Calculated properties

AlSb (110) surface, top layer AlSb, then AlSb by r²SCAN+rVV10 -> empty surface state depth below E<sub>C</sub> 0.54 eV, direction-averaged surface stress (tensile positive) 0.6 N/m